First-principles data

| Formula | Symmetry | System | Method | Remark | Result |
|---|---|---|---|---|---|
| SiHCl3 adsorbed at the bare (-111) face of monoclinic ZrO2 | - | coverage 0.75 per nm², reacted: split into SiHCl2 (on O and Zr) and Cl (on Zr), 1 Si-Cl bond opened | ωB97M-V//r²SCAN+rVV10 | not checked against measurements; other products may be lower | reactive adsorption energy from the gas (negative if exothermic) -3.10 eV |
| stage-1 rubidium graphite | - | r2SCAN-optimized geometry with lattice parameters a < b < c | LAK + Boltzmann transport with a constant mean free path | not checked against measurements | transverse orbital magnetoresistance Δρ/ρ (averaged over three axes, with field times mean free path at 100 T nm) 1.4 %; transverse orbital magnetoresistance Δρ/ρ (averaged over three axes, with field times mean free path at 1000 T nm) 49 %; longitudinal orbital magnetoresistance Δρ/ρ (averaged over three axes, with field times mean free path at 100 T nm) 0.65 %; longitudinal orbital magnetoresistance Δρ/ρ (averaged over three axes, with field times mean free path at 1000 T nm) 17 % |
| low-density a-InGaZnO4 model with ρ = 5.24 g·cm⁻³ | - | O atom (bonded to 1 In, 1 Ga and 1 Zn; 3.11 Å from the defect) at an O vacancy holding one H (charge -1; as H on metal; the missing O was bonded to 2 Ga and 1 Zn; nearest metals Ga at 1.8 Å, Ga at 1.9 Å, Zn at 2.4 Å, Zn at 3.1 Å and Zn at 3.3 Å) | r²SCAN | such values missed their lab check; a learned potential made the glass; metals trap two of the electrons, and in HSE06 such forms are almost never as stable as charge +1 | quadrupole coupling C_Q of ¹⁷O 5.11 MHz; field-gradient asymmetry η 0.62 |
| gas-phase formation of SiHCl2I and SiH3I from SiH2Cl2 and SiH2I2 via ligand exchange | - | - | PBE0-D3(BJ)//ωB97X-D3(BJ) | not checked against measurements | reaction enthalpy at 298 K 1.3 kJ/mol |
| CH3CH2CH2/Ni(111) adsorption system | - | - | optB88-vdW//rev-vdW-DF2 | the same calculation in rev-vdW-DF2 missed its lab check | formation energy (against CH4(g) and H2(g)) 1.66 eV |
| wurtzite ZnO | P63mc | Zr on Zn's site, charge +2 | r²SCAN | - | on-site force constant of Zr (softest direction) 24.4 eV/Å²; on-site force constant of Zr (intermediate direction) 30.6 eV/Å²; on-site force constant of Zr (stiffest direction) 30.6 eV/Å² |
| otherwise H-covered Si0.5Ge0.5(001)-2×1 | - | reaction Cl* + H* → HCl(g) (recombinative desorption) at neighbouring atoms of two dimers in one row (Si-Cl and Si-H), 2.46 nm² cell | rev-vdW-DF2//r²SCAN+rVV10 | not checked against measurements; one random arrangement of the alloy | reaction energy (to the separated products) 3.12 eV; reaction energy (to the adsorbed products, before desorption) 2.84 eV; desorption energy of the gaseous product 0.28 eV |
| the gas-phase reaction Hf(NMe2)3(OiPr) → Hf(NMe2)3(OH) + propene | - | - | PBE0-D3(BJ) | not checked against measurements | reaction enthalpy at 298 K 79.0 kJ/mol; reaction entropy at 298 K and 1 bar 188 J/(mol K) |
| S-site N in free-standing 1T-PtS2 single layer | - | - | HSE | a hybrid suits the metal reservoir poorly; not checked against measurements | formation energy when neutral (from N2 gas and α-S) 3.35 eV |
| chlorine–copper neutral-atom pair in isolation | - | spin treatment: unrestricted, state: lowest found | scalar-relativistic r²SCAN | - | net number of unpaired spins (1.8 Å apart) 0.00 |
| amorphous SiO2 with 4.1×10¹⁴ OH/cm² | - | reaction O-H* + Mo(PhEt)2 → O-Mo(PhEt)(PhEt·H)* (Mo(PhEt)2 = bis(ethylbenzene)molybdenum), A = 1.45 nm² per cell | r²SCAN+rVV10 | not checked against measurements; one patch of a glass that a learned potential made; the slab has a lower form | reaction energy (from the separated reactants to the adsorbed products, with the surface annealed) -1.13 eV |
| Ge (Fd-3m) with Al on 1.85% of the Ge sites (8.1×10²⁰ cm⁻³) | - | periodic array of neutral dopants, at the undoped r2SCAN lattice, no spin-orbit coupling, conduction band edge taken at L | r²SCAN | not checked against measurements | number of free holes per dopant 1 |
| Hf-Al compound HfAl | Cmcm | 0.2 at.% Al-rich | PBEsol + transition-state theory with r²SCAN vibrations | the same calculation in r2SCAN missed its lab check on diffusion in compounds; a lower path may exist | Arrhenius activation energy at 300 °C of the net-transport (not tracer) diffusivity of Al (along a) 2.70 eV; log10 of the net-transport (not tracer) diffusivity of Al in cm²/s at 100 °C (along a) -38.6; log10 of the net-transport (not tracer) diffusivity of Al in cm²/s at 300 °C (along a) -25.8; log10 of the net-transport (not tracer) diffusivity of Al in cm²/s at 400 °C (along a) -22.3 |
| otherwise H-terminated GaN(0001)-(2×2) with N adatoms | - | reaction CH3* + H* → CH4(g) (recombinative desorption) at an adatom and the nearest rest atom (N-CH3 and Ga-H), A = 1.05 nm² per surface cell | HSE06-D3(BJ)//r²SCAN+rVV10 | not checked against measurements | reaction energy (to the separated products) 2.05 eV; reaction energy (to the adsorbed products, before desorption) 1.67 eV; desorption energy of the gaseous product 0.38 eV |
| neutral hydrolysis of the Ge–H bond of SiGe in aqueous media (cluster model: Ge(SiH3)(OH)2–H) | - | associative pathway in pure water, 3 extra explicit H2O | PBE0-D3(BJ)/SMD//B3LYP-D4 | this method missed its lab check; in ωB97M-V/SMD it lies below a neighboring minimum, so is no barrier from that side | Gibbs energy of the first transition state relative to the separated reactants (Ge-O forms and 2 H transfers, 25 °C) 85.6 kJ/mol |
| periodic bulk crystal of CaF2 | Fm-3m | etch reaction CaF2(s) + 2 CH4(g) → Ca(CH3)2(g) + 2 HF(g) | HSE06-D3(BJ)//r²SCAN+rVV10 | only r2SCAN+rVV10 has a lab check's verdict | overall reaction energy per atom removed 9.91 eV |
| amorphous In-Ga-Zn oxide (In:Ga:Zn = 1:2:1) | - | O atom (of a hydroxyl; neighbours Ga at 1.93 Å (which has 5 O), In at 2.33 Å (4 O); H at 0.975 Å; 0.98 Å from the defect) at interstitial H (charge -1; as a hydroxyl; nearest metals Ga at 2.5 Å, Ga at 2.6 Å, Zn at 2.6 Å, In at 2.8 Å and Ga at 2.8 Å) | r²SCAN | such values missed their lab check; a learned potential made the glass; it may ionize in a larger cell; metals trap two of the electrons, and in HSE06 such forms are almost never as stable as charge +1 | quadrupole coupling C_Q of ¹⁷O -6.08 MHz; field-gradient asymmetry η 0.49 |
| cubic diamond (carbon) | - | N in an interstitial position, charge +1, C2 but nearly C2v symmetry, local vibrational mode: the highest of 3, mainly a stretch of C-N | r²SCAN | - | share of the mode's kinetic energy (on a C 1.25 Å from the defect's N) 0.49; share of the mode's kinetic energy (on the defect's N) 0.49; angle of the motion from a ⟨100⟩ direction (for the defect's N) 4 degrees |
| aqueous cleavage of the Si-Si bond of Si(OSiH3)(SiH3)(OH)-SiH3 (a cluster model of silicon with oxygen) by water | - | associative pathway in pure water, 3 extra explicit H2O | ωB97M-V/C-PCM//B3LYP-D4 | this method missed its lab check; the change with temperature is unreliable | log10 of the Eyring rate per bond in s⁻¹ (80 °C, in pure water) -3.0; log10 of the Eyring rate per bond in s⁻¹ (160 °C, in pure water) -1.7 |
| GaAs (gallium(III) arsenide) | - | Ga-site vacancy, μ_tot(q = 0) = 3 μB, μ_tot(q = -1) = 2 μB | DD-r²SCAN | the spin is unsure; such values missed their lab check | relaxation energy (charge 0, from the geometry of charge -1) 0.18 eV; Huang Rhys factor (charge 0, from the geometry of charge -1) 15; effective phonon energy (charge 0, along the 0/-1 configuration coordinate) 11 meV; relaxation energy (charge -1, from the geometry of charge 0) 0.28 eV; Huang Rhys factor (charge -1, from the geometry of charge 0) 20; effective phonon energy (charge -1, along the 0/-1 configuration coordinate) 14 meV |
| reaction Si(CH3)(OC(CH3)(CHC(CH3)(O)))* → acac* + SiCH3* on Ru(0001) | - | acac: acetylacetonate | rev-vdW-DF2 | not checked against measurements | reaction energy (each species adsorbed separately) -0.06 eV |
| a-WO3 surface (4.1 OH nm⁻²) representing the native oxide of tungsten | - | bis(cyclopentadienyl)dimethylhafnium adsorbed, supercell area 1.46 nm², p_gas = 10 Pa | transition-state theory on HSE06-D3(BJ)//r²SCAN+rVV10 | not checked against measurements; one patch of a glass that a learned potential made | log10 of the equilibrium fractional coverage by the intact molecule, ignoring reactions (250 °C) -6.5 |
| SnCl2 + O⁻ channel of DEA to gaseous SnOCl2 | - | - | CCSD(T)//ωB97X-D3(BJ) | not checked against measurements | thermochemical threshold energy at 0 K 0.99 eV |
| Sc3NiC4 | Immm | r2SCAN structure, axes a < b < c | LAK + Boltzmann transport with a constant relaxation time | the same calculation in r2SCAN missed its lab check on Hall coefficients for a constant mean free path; the mean Hall coefficient's sign depends on the scattering that is assumed; so anisotropic that a polycrystal's value can lie far from the mean | ordinary weak-field Hall coefficient at 295 K (negative if electron-like) (field along a) 22.1 ×10⁻¹⁰ m³/C; ordinary weak-field Hall coefficient at 295 K (negative if electron-like) (field along b) 3.22 ×10⁻¹⁰ m³/C; ordinary weak-field Hall coefficient at 295 K (negative if electron-like) (field along c) 8.02 ×10⁻¹⁰ m³/C; ordinary weak-field Hall coefficient at 295 K (negative if electron-like) (averaged over directions) 11.1 ×10⁻¹⁰ m³/C |
| hydrogen interstitial (H_i) in a-In-Ga-Zn-O with In:Ga:Zn = 5:1:6 | - | H attached to Zn (1.60 Å) and a second Zn (1.71 Å), 2.40 Å from the closest O, charge state q = -1 | r²SCAN | a learned potential made the glass; this method's wavenumbers just missed their lab check | highest harmonic wavenumber of H 1665 cm-1; Bader charge of H -0.40 e |
| amorphous In-Ga-Zn oxide (In:Ga:Zn = 1:1:2) | - | O atom (of a hydroxyl; neighbours Zn at 2.13 Å (which has 4 O), In at 2.17 Å (5 O), In at 2.39 Å (5 O); H at 1.018 Å; 1.02 Å from the defect) at interstitial H (charge +1; as a hydroxyl; nearest metals In at 2.5 Å, Zn at 2.5 Å, In at 2.7 Å, In at 2.7 Å and Zn at 2.7 Å), 1 eV broadening, energy scale calibrated to ZnO's measured peak | LAK with a full core hole on r²SCAN geometries | not checked against measurements; a learned potential made the glass | peak cross-section of the O K-edge absorption (1st of 3 peaks) 1.03 Mb; peak cross-section of the O K-edge absorption (2nd of 3 peaks) 1.31 Mb; peak cross-section of the O K-edge absorption (3rd of 3 peaks) 0.38 Mb |
| polar Pca2₁ phase of HfO2 with 3.12 cat.% Sc and F on 1.56% of anion sites | - | zero external stress, one Hf31ScO63F SQS supercell, one domain, index 1 for the long axis and 3 for the polar axis, pointing along P relative to fluorite | LDA | not checked against measurements | piezoelectric constant d33 -2.4 pm/V; piezoelectric constant d31 -1.4 pm/V; piezoelectric constant d32 -1.8 pm/V; piezoelectric constant d15 -1.7 pm/V; piezoelectric constant d24 7.1 pm/V; piezoelectric constant d33,f of a clamped film (along c) -3.51 pm/V |
| reaction HfCl3(NiPr2)(g) + e⁻ → HfCl3⁻(g) + NiPr2(g) | - | - | PBE0-D3(BJ)//ωB97X-D3(BJ) | not checked against measurements | thermochemical threshold energy at 0 K 3.01 eV |
| single V adatom on a free-standing pristine hexagonal SiO2 bilayer | - | adsorbed state, 84-atom supercell of the sheet | r²SCAN+rVV10 | - | highest filled level relative to the vacuum (on the atom's side) -2.83 eV; lowest empty level relative to the vacuum (on the atom's side) -2.65 eV |
| gaseous Ti(OMe)2 | - | name: dimethoxotitanium | B2GP-PLYP-D3(BJ)//ωB97X-D3(BJ) | not checked against measurements | vertical ionization energy 6.50 eV; adiabatic ionization energy 6.34 eV |
| amorphous In-Ga-Zn oxide (In:Ga:Zn = 3:1:2) | - | Ga atom (bonded to 4 O at 1.80 to 1.89 Å), defect-free, quenched sample 7 | r²SCAN | such values missed their lab check; a learned potential made the glass | quadrupole coupling C_Q of ⁷¹Ga 5.5 MHz; field-gradient asymmetry η 0.68 |
| aqueous [GeCl5(H2O)]⁻ ion | - | S = 0 state in an octahedral environment | ωB97M-V/SMD//B3LYP-D4 with 12 explicit outer waters | - | total intrinsic atomic orbital charge on the outer waters 0.05 e |